{"formula": "hydroxylated m-ZrO2(-111) with 4.5 bridging OH/nm²", "case": "reaction Hf(NO3)4 → Hf(NO3)3* + NO3*, A = 1.33 nm², P = 10 Pa", "xc": "transition-state theory on r2SCAN+rVV10", "remark": "this method missed its lab check on sticking probabilities; a higher saddle may lie on the way; includes a rearrangement of the surface; the adsorbed molecule has a nearly broken bond", "Arrhenius activation energy E_a with the adsorbed state as initial state, T = 250 °C [eV]": 0.85, "log10(A / s⁻¹) for the reaction from the adsorbed state at 250 °C": 13.8, "log10 of the rate constant from the adsorbed state in s⁻¹ at 250 °C": 5.7, "log10 of forward reaction events per site per second at 250 °C, disregarding the reverse reaction": 4.0}
{"formula": "amorphous SiO2 with 4.1 OH per nm²", "case": "reaction O-H* + Ru(acac)3 → O-Ru(acac)2* + Hacac (Ru(acac)3 = tris(acetylacetonato)ruthenium) at a full inhibitor layer of (dimethylamino)trimethylsilane (bound by SiMe3(NMe2) + H* → SiC3H9* + C2H7N; 2.8 per nm²), 1.45 nm² cell, gas at 10 Pa", "xc": "transition-state theory on rev-vdW-DF2//r2SCAN+rVV10", "remark": "not checked against measurements; crowded by its periodic images; from a constrained structure, not a true saddle; one patch of a glass that a learned potential made; the slab has a lower form; with estimated vibrations", "Arrhenius activation energy E_a with the adsorbed state as initial state, T = 250 °C [eV]": 4.05, "log10 of the rate constant from the adsorbed state in s⁻¹ at 250 °C": -28.5}
{"formula": "OH-terminated amorphous HfO2 (6.7 OH nm⁻²)", "case": "reaction O-H* + Hf(NMe2)4 → O-Hf(NMe2)3* + HNMe2 (Hf(NMe2)4 = tetrakis(dimethylamido)hafnium) at a full inhibitor layer of butylamine (bound by BuNH2 + OH* → C4H10N* + H2O; 4.2 per nm²), less one molecule per cell,, A = 1.19 nm², P = 10 Pa", "xc": "transition-state theory on ωB97M-V//r2SCAN+rVV10", "remark": "not checked against measurements; from a constrained structure, not a true saddle; one patch of a glass that a learned potential made; the top may be a constrained point on the way into the layer; with estimated vibrations", "Arrhenius activation energy E_a with the adsorbed state as initial state, T = 250 °C [eV]": 0.58, "log10 of the rate constant from the adsorbed state in s⁻¹ at 250 °C": 1.9, "log10 of the reaction probability at 250 °C": -9.0}
{"formula": "Cu2O(100) with 5.6 bridging OH per nm² (a model of copper's native oxide)", "case": "reaction C2H3O2* + H2 → AcOH + H* at a full inhibitor layer of acetic acid (bound by AcOH + OH* → C2H3O2* + H2O; 5.6 per nm²), 1.43 nm² cell, gas at 10 Pa", "xc": "transition-state theory on HSE06-D3(BJ)//r2SCAN+rVV10", "remark": "r2SCAN+rVV10 missed its lab check on layers' densities and losses; a lower path may exist; the reference surface relaxed to a lower form", "Arrhenius activation energy E_a with the adsorbed state as initial state, T = 250 °C [eV]": 0.75, "log10 of the rate constant from the adsorbed state in s⁻¹ at 250 °C": 3.1, "log10 of the rate constant of the reverse reaction in s⁻¹ at 250 °C": 10.8, "log10 of the reaction probability at 250 °C": -10.4}
{"formula": "OH-terminated amorphous Al2O3 (7.2 OH nm⁻²)", "case": "reaction [C2H3O2]* + Ru(tmm)(CO)3 → [C2H3O2]Ru(tmm)(CO)2* + CO (Ru(tmm)(CO)3 = tricarbonyl(trimethylenemethane)ruthenium) at a full inhibitor layer of acetic acid (bound by AcOH + OH* → C2H3O2* + H2O; 5.4 per nm²), A = 1.11 nm², P = 10 Pa", "xc": "transition-state theory on HSE06-D3(BJ)//r2SCAN+rVV10", "remark": "not checked against measurements; an unconfirmed saddle; one patch of a glass that a learned potential made; the reference layer relaxed to a lower form; the slab has a lower form; with estimated vibrations", "Arrhenius activation energy E_a with the adsorbed state as initial state, T = 250 °C [eV]": 1.72, "log10 of the rate constant from the adsorbed state in s⁻¹ at 250 °C": -4.6, "log10 of the rate constant of the reverse reaction in s⁻¹ at 250 °C": 5.4, "log10 of the reaction probability at 250 °C": -18.3}
{"formula": "OH-terminated amorphous TiO2 (4.1 OH nm⁻²)", "case": "reaction O-H* + RuCpEt(CO)2 → O-Ru(C5H5)(CO)2* + C2H6 (RuCpEt(CO)2 = dicarbonyl(cyclopentadienyl)(ethyl)ruthenium), A = 1.46 nm², P = 10 Pa", "xc": "transition-state theory on optB88-vdW//r2SCAN+rVV10", "remark": "r2SCAN+rVV10 missed its lab check on sticking probabilities; one patch of a glass that a learned potential made", "Arrhenius activation energy E_a with the adsorbed state as initial state, T = 250 °C [eV]": 0.96, "log10 of the rate constant from the adsorbed state in s⁻¹ at 250 °C": 3.3, "log10 of the rate constant of the reverse reaction in s⁻¹ at 250 °C": -2.3, "log10 of the reaction probability at 250 °C": -4.6}
{"formula": "β-phase Si3N4(0001) covered by 6.0 OH and 6.0 NH per nm²", "case": "reaction OH* + aniline → NHPh* + H2O, A = 1.50 nm², P = 10 Pa", "xc": "transition-state theory on rev-vdW-DF2//r2SCAN+rVV10", "remark": "this method missed its lab check on sticking probabilities; the slab has a lower form", "Arrhenius activation energy E_a with the adsorbed state as initial state, T = 250 °C [eV]": 2.42, "log10 of the rate constant from the adsorbed state in s⁻¹ at 250 °C": -11.6, "log10 of the rate constant of the reverse reaction in s⁻¹ at 250 °C": -1.6, "log10 of the reaction probability at 250 °C": -23.1}
{"formula": "bare C54 TiSi2(001) surface", "case": "reaction [C6H6N]* + MoO2Cl2 → Cl* + [C6H6N]MoO2Cl* at a full inhibitor layer of aniline (bound by aniline → C6H6N* + H*; 4.5 per nm²), A = 1.57 nm², P = 10 Pa", "xc": "transition-state theory on optB88-vdW//r2SCAN+rVV10", "remark": "not checked against measurements; from a constrained structure, not a true saddle; the slab has a lower form; the top may be a constrained point on the way into the layer; with estimated vibrations", "Arrhenius activation energy E_a with the adsorbed state as initial state, T = 400 °C [eV]": 1.16, "log10 of the rate constant from the adsorbed state in s⁻¹ at 400 °C": 3.5, "log10 of the rate constant of the reverse reaction in s⁻¹ at 400 °C": -2.7, "log10 of the reaction probability at 400 °C": -10.6}